formula; space group; method; work function Φ [eV]
Ca3SbO(110) slab; Pm-3m; r²SCAN; 3.03